MS2 run on Li2SiSO6 (R3) finished: calculated band gap = 5.52 eV
SG4 run on LiAg2TaSe4 (I-4), -3% uniaxial strain along [100] finished: energy relative to the unstrained cell = 1.564 meV/atom, uniaxial stress, positive in tension = -0.632 GPa
HSE06 run on chalcopyrite MgSiAs2, -4.5% biaxial strain in the (100) plane finished: onset of strong absorption (10 per μm) = 2.946 eV, reflectance at 589 nm = 27.16 %, refractive index at 589 nm = 3.177, extinction coefficient at 589 nm = 0.001, refractive index at 193 nm = 1.919, extinction coefficient at 193 nm = 2.565
HSE06 run on Lu2Pb2O7 (Fd-3m) finished: onset of strong absorption (10 per μm) = 3.499 eV, reflectance at 589 nm = 15.28 %, refractive index at 589 nm = 2.283, extinction coefficient at 589 nm = 0.000, refractive index at 193 nm = 2.232, extinction coefficient at 193 nm = 0.929
PBEsol run on Ni2GeO4 (Fd-3m), -1.5% uniaxial strain along [110] finished: calculated band gap = 0.54 eV
PET-OMAD-S (machine-learned potential) run on WC (P4/nmm), +2.25% biaxial strain in the (100) plane, other dimensions held finished: energy relative to the unstrained cell = 25.77 meV/atom, mean in-plane stress, positive in tension = 16.81 GPa
HSE06+D3 run on CaAt2 (P-3m1) finished: calculated band gap = 3.91 eV
r2SCAN-L run on Nb2Ga3 (P-1) finished: density of states within about 0.2 eV of the Fermi level = 0.397 states/eV per atom
r2SCAN run on ordered MnS0.5Te0.5 (I-42d) (remark: not the ground state) finished: density = 4.147 g/cm³, mean distance to the nearest neighbour = 2.531 Å, lattice constant a = 6.008 Å, lattice constant c = 11.96 Å, mean distance from the Mn site to its 2 nearest neighbours = 2.456 Å
PBEsol+SOC run on α-ThSi2-type LaSi2 finished: calculated band gap = 0.00 eV [experimental value: band gap 0 eV (tetragonal, a metal, no gap)]
PBEsol run on AgRu2Al3In (Amm2) finished: volume = 15.3 Å³ per atom
HSE06+D3(BJ) run on CdTe (R-3m) finished: calculated band gap = 1.30 eV [experimental value: CdTe (phase not stated): band gap 1.5 eV (bulk crystal)]
SevenNet-l3i5 (machine-learned potential) run on WRe3P6Sb2 (Cm) (remark: doubtful: it relaxed to a cell whose proportions differ from the given one's by over 8%) finished: lowest optical phonon at the zone centre (negative if imaginary) = 51.28 cm⁻¹
r2SCAN run on Pb2H3Br (P-3m1) (remark: doubtful: the gap is so narrow that the bands may be crossed or inverted) finished: calculated band gap = 0.07 eV
HISS run on RbF (R3m) finished: calculated smallest direct gap = 8.485 eV [experimental value: RbF (Fm-3m): band gap 10.0 eV (approximate value)]
PBEsol+D3(BJ) run on As2Se3 (C2/m), +2% uniaxial strain along [010] finished: calculated band gap = 0.42 eV [experimental value: unstrained As2Se3 (amorphous): optical gap 1.76 eV (300 K, liquid quenched)]
HSE06 run on ordered Zn0.4Cd0.6Se0.1S0.1Te0.8 (P1), -1% biaxial strain in the (001) plane finished: calculated smallest direct gap = 1.642 eV
PET-OMat-S (machine-learned potential) run on Ni4In3Sn2Sb (P3m1) finished: lowest optical phonon at the zone centre (negative if imaginary) = 56.55 cm⁻¹
LDA run on ordered CaMg0.5Hg0.5Bi2 (I-4m2) (remark: doubtful: the k-mesh, or the interpolation on it, may be too coarse) finished: density of states within about 0.2 eV of the Fermi level = 0.205 states/eV per atom
PBEsol run on Ag7Cu2Sn3 (P3m1) finished: volume = 18.0 Å³ per atom
LDA run on Mg2AgAl (P63/mmc) finished: density of states within about 0.2 eV of the Fermi level = 0.287 states/eV per atom
PBEsol run on SrRuTeO6 (P-31m) finished: energy of formation = -1.53 eV per atom
HSE06 run on CuSn2 (Fm-3m), on the lattice of IrSn2 finished: longitudinal speed of sound in a polycrystal = 3.628 km/s, transverse speed of sound in a polycrystal = 1.281 km/s, elastic Debye temperature = 156.4 K
HSE06 run on CoNi5Si6 (Pmm2) finished: calculated band gap = 0.00 eV
HSE06 run on Ba2UMnS6 (Fm-3m) finished: largest spin moment on one atom = 4.067 μB
r2SCAN+rVV10 run on Fe5Pt4Ni (Pmmm) finished: energy of formation = -0.28 eV per atom
r2SCAN run on Co4PdNi (Cm) (remark: doubtful: it includes the strain energy of another functional's geometry) finished: energy of formation = 0.04 eV per atom
r2SCAN+rVV10 run on NbWMoTe6 (Cm) finished: volume = 25.9 Å³ per atom
PBEsol+DMFT run on CoPd3Ni (Cm) finished: largest lasting moment of a d shell in the paramagnet = 1.872 μB, largest instantaneous moment of a d shell = 1.987 μB
r2SCAN run on LiFeO2 (I4_1/amd), spins parallel (remark: doubtful) finished: net moment = 1.24 μB per atom
r2SCAN run on Rb6GaBAs4 (C2) finished: energy of formation = -0.52 eV per atom
OFR2 run on RuGe2 (P4/mmm), on the lattice of RuSi2 finished: density of states within about 0.2 eV of the Fermi level = 0.311 states/eV per atom